PET-OMat-S (machine-learned potential) run on PbSi3Ge4 (space group P3m1, No. 156) finished: C44 = 30.29 GPa, νH = 0.263, longitudinal acoustic velocity (polycrystalline average) = 4.491 km s⁻¹, aggregate shear-wave velocity VS = 2.548 km s⁻¹, elastic-constant Debye temperature TD = 290.8 K
MACE-MPA-0 (machine-learned potential) run on CsLi2RhCl6 (space group R-3, No. 148) finished: C44 = 6.28 GPa, νH = 0.286, longitudinal acoustic velocity (polycrystalline average) = 3.281 km s⁻¹, aggregate shear-wave velocity VS = 1.795 km s⁻¹, elastic-constant Debye temperature TD = 194.0 K
PET-OMat-S (machine-learned potential) run on CdGa2S4 (space group P-42m, No. 111) finished: C44 = 26.67 GPa, νH = 0.276, longitudinal acoustic velocity (polycrystalline average) = 4.372 km s⁻¹, aggregate shear-wave velocity VS = 2.430 km s⁻¹, elastic-constant Debye temperature TD = 281.7 K; vs expt.: CdGa2S4 (phase not stated): Debye temperature 373 K (80 K, calorimetric, effective value from heat capacity at the stated temperature)
PET-MAD-S 1.6 (machine-learned potential) run on KAlSi (space group P-6m2) finished: C44 = 15.95 GPa, νH = 0.209, longitudinal acoustic velocity (polycrystalline average) = 6.318 km s⁻¹, aggregate shear-wave velocity VS = 3.832 km s⁻¹, elastic-constant Debye temperature TD = 415.5 K
SevenNet-0 (machine-learned potential) run on K3RbCdAs2 (space group R3m) finished: C44 = 5.74 GPa, νH = 0.286, longitudinal acoustic velocity (polycrystalline average) = 2.765 km s⁻¹, aggregate shear-wave velocity VS = 1.514 km s⁻¹, elastic-constant Debye temperature TD = 145.7 K
PET-OMAD-S (machine-learned potential) run on ZnAl2SnP4 (space group I-42m, No. 121) finished: C44 = 51.43 GPa, νH = 0.281, longitudinal acoustic velocity (polycrystalline average) = 6.053 km s⁻¹, aggregate shear-wave velocity VS = 3.339 km s⁻¹, elastic-constant Debye temperature TD = 399.5 K
PET-OMat-S+D3(BJ) (machine-learned potential) run on In7As4Sb3 (space group R3m, No. 160) finished: C44 = 16.47 GPa, νH = 0.319, HV (empirical estimate) = 2.917 GPa, longitudinal acoustic velocity (polycrystalline average) = 3.617 km s⁻¹, aggregate shear-wave velocity VS = 1.863 km s⁻¹, elastic-constant Debye temperature TD = 197.1 K
PET-OMat-S (machine-learned potential) run on Hf2PtNiGe2 (space group P-4m2, No. 115) finished: C44 = 79.04 GPa, νH = 0.292, longitudinal acoustic velocity (polycrystalline average) = 4.532 km s⁻¹, aggregate shear-wave velocity VS = 2.456 km s⁻¹, elastic-constant Debye temperature TD = 310.2 K
DFT (PBEsol) run on FeNi7 (space group Fm-3m, No. 225) finished: C44 = 153.2 GPa, maximum site-projected spin moment = 2.808 μB, νH = 0.293, longitudinal acoustic velocity (polycrystalline average) = 6.380 km s⁻¹, aggregate shear-wave velocity VS = 3.452 km s⁻¹, elastic-constant Debye temperature TD = 524.0 K
MACE-MPA-0 (machine-learned potential) run on Y3PtNi2 (space group P4/mmm) finished: C44 = 24.03 GPa, νH = 0.348, longitudinal acoustic velocity (polycrystalline average) = 3.988 km s⁻¹, aggregate shear-wave velocity VS = 1.927 km s⁻¹, elastic-constant Debye temperature TD = 236.6 K
MACE-MPA-0 (machine-learned potential) run on TaCo2Ni (space group P4/mmm) finished: C44 = 159.8 GPa, νH = 0.278, longitudinal acoustic velocity (polycrystalline average) = 5.953 km s⁻¹, aggregate shear-wave velocity VS = 3.301 km s⁻¹, elastic-constant Debye temperature TD = 475.0 K
PET-OMAD-S (machine-learned potential) run on Y2HfIn3 (space group P4/mmm) finished: C44 = 53.15 GPa, νH = 0.262, longitudinal acoustic velocity (polycrystalline average) = 3.813 km s⁻¹, aggregate shear-wave velocity VS = 2.165 km s⁻¹, elastic-constant Debye temperature TD = 250.0 K
DFT (PBEsol) run on Hg6S3Se2Te (space group P-4m2, No. 115) finished: C44 = 15.92 GPa, νH = 0.387, longitudinal acoustic velocity (polycrystalline average) = 3.002 km s⁻¹, aggregate shear-wave velocity VS = 1.288 km s⁻¹, elastic-constant Debye temperature TD = 142.8 K
PET-MAD-S 1.6 (machine-learned potential) run on TiNb2CN2 (space group I4/mmm, No. 139) finished: C44 = 100.1 GPa, νH = 0.279, longitudinal acoustic velocity (polycrystalline average) = 7.633 km s⁻¹, aggregate shear-wave velocity VS = 4.227 km s⁻¹, elastic-constant Debye temperature TD = 636.6 K
PET-OMAD-S (machine-learned potential) run on AuIn2Ag2Sb (space group R-3m, No. 166) finished: C44 = 10.03 GPa, νH = 0.441, longitudinal acoustic velocity (polycrystalline average) = 2.921 km s⁻¹, aggregate shear-wave velocity VS = 0.947 km s⁻¹, elastic-constant Debye temperature TD = 112.8 K
DFT (PBEsol) run on LaAgW2O8 (space group I-4, No. 82) finished: C44 = 14.67 GPa, highest Γ-point phonon frequency of the simulation cell = 903.3 cm⁻¹, νH = 0.378, longitudinal acoustic velocity (polycrystalline average) = 3.818 km s⁻¹, aggregate shear-wave velocity VS = 1.691 km s⁻¹, elastic-constant Debye temperature TD = 237.5 K
PET-OMAD-S (machine-learned potential) run on VTa4NbC6 (space group P-3m1) finished: C44 = 205.3 GPa, νH = 0.270, longitudinal acoustic velocity (polycrystalline average) = 6.451 km s⁻¹, aggregate shear-wave velocity VS = 3.624 km s⁻¹, elastic-constant Debye temperature TD = 546.5 K
PET-OMat-S (machine-learned potential) run on LiNaGa2S4 (space group I-4) finished: C44 = 26.78 GPa, highest Γ-point phonon frequency of the simulation cell = 341.9 cm⁻¹, νH = 0.319, longitudinal acoustic velocity (polycrystalline average) = 4.709 km s⁻¹, aggregate shear-wave velocity VS = 2.429 km s⁻¹, elastic-constant Debye temperature TD = 287.7 K
SevenNet-0+D3(BJ) (machine-learned potential) run on LiScSn2O6 (space group R3, No. 146) finished: C44 = 69.77 GPa, νH = 0.292, longitudinal acoustic velocity (polycrystalline average) = 6.343 km s⁻¹, aggregate shear-wave velocity VS = 3.441 km s⁻¹, elastic-constant Debye temperature TD = 505.2 K
SevenNet-0 (machine-learned potential) run on PtCdAg2 (space group P-6m2, No. 187) finished: C44 = 12.28 GPa, νH = 0.409, longitudinal acoustic velocity (polycrystalline average) = 3.361 km s⁻¹, aggregate shear-wave velocity VS = 1.315 km s⁻¹, elastic-constant Debye temperature TD = 169.8 K
DFT (PBEsol) run on HfRu2In (space group Fm-3m) finished: C44 = 100.9 GPa, ħω_p (directional average) = 4.154 eV, ⟨ρλ⟩ (orientational average) = 9.489 10⁻¹⁶ Ω m², νH = 0.317, longitudinal acoustic velocity (polycrystalline average) = 4.996 km s⁻¹, aggregate shear-wave velocity VS = 2.584 km s⁻¹
WC run on ReAlPb (space group I4mm) finished: C44 = 111.1 GPa, νH = 0.223, longitudinal acoustic velocity (polycrystalline average) = 4.437 km s⁻¹, aggregate shear-wave velocity VS = 2.649 km s⁻¹, elastic-constant Debye temperature TD = 336.2 K
SevenNet-0+D3(BJ) (machine-learned potential) run on ScAsO3 (space group R3m, No. 160) finished: C44 = 22.78 GPa, νH = 0.351, longitudinal acoustic velocity (polycrystalline average) = 5.778 km s⁻¹, aggregate shear-wave velocity VS = 2.771 km s⁻¹, elastic-constant Debye temperature TD = 380.2 K
DFT (PBEsol) run on LiMn2IO6 (space group R3) finished: C44 = 17.56 GPa, maximum site-projected spin moment = 3.691 μB, νH = 0.358, longitudinal acoustic velocity (polycrystalline average) = 4.878 km s⁻¹, aggregate shear-wave velocity VS = 2.294 km s⁻¹, elastic-constant Debye temperature TD = 345.6 K